Simulation summary

compound; symmetry; system; functional; remark; ionization potential [eV]
strontium dithionate (SrS2O6); #146; 2D sheet, 2L; PBEsol; -; 8.17
rhombohedral strontium uranate; -; (11-20) surface plane, thickness t = 7.8 Å; r2SCAN+D3(BJ)-ATM; -; 5.00
Ba2AuP; #225; (1 1 0) surface plane, thickness t = 13.8 Å; MS1; -; 2.95
silver permanganate (AgMnO4); #14; (0 1 0) surface plane, thickness t = 12.5 Å; HSE12s; -; 7.42
PbO; Pnma; sheet, 2 layers; r2SCAN+rVV10; -; 4.89
ordered ZnS0.25Se0.5Te0.25; #160; (11-20) surface plane, thickness t = 8.0 Å; r²SCAN; -; 5.80
Ga6Se5S; #8; 2D sheet, 2L; HSE06+D3(BJ); doubtful; 6.08
ordered Sn0.625Ge0.375O; #25; 2D sheet, 2L; LDA; doubtful; 4.55
CaHgBr2; R-3m; (11-20) surface, 6.2 Å film; r²SCAN; -; 5.64
K2NiCl4; #139; (1 0 0) surface plane, thickness t = 11.8 Å; r2SCAN+rVV10; -; 5.97
CsC2N5; C2/c; (001) surface, 6.0 Å film; HSE12; -; 7.57
lithium peroxide (LiO); #187; (11-20) surface plane, thickness t = 4.7 Å; r2SCAN+D4; -; 3.95